DFT results

At the r2SCAN meta-GGA level, rock-salt NbC (space group Fm-3m) (-0.8% biaxial strain in the (110) plane) shows a density of 7.827 g/cm³, a mean distance to the nearest neighbour of 2.223 Å, a shortest distance from Nb to its first shell of neighbours of 2.223 Å, a longest distance from Nb to its first shell of neighbours of 2.238 Å and a strain normal to the (110) plane of 0.508 %. In the lab, unstrained NbC (Fm-3m) shows a density of 7.7 g/cm³.